formula	system	functional	remark	binding energy (positive if bound) relative to interstitial H 6.5 Å into the amorphous Al2O3 (Fermi level at mid-gap of monolayer MoS2) [eV]	binding energy (positive if bound) relative to interstitial H 6.5 Å into the amorphous Al2O3 (Fermi level at the CBM of monolayer MoS2) [eV]
complex of added H and an O dangling bond (two Al nearest neighbors) in the vicinity of the a-Al<sub>2</sub>O<sub>3</sub>/single-layer MoS<sub>2</sub> interface	within non-crystalline Al<sub>2</sub>O<sub>3</sub>, 1.3 Å from interface no. 1	r2SCAN+rVV10	one site in one model; the defect moves or rebonds away from this site; a lower structure may be missing; not checked against measurements	1.25	1.25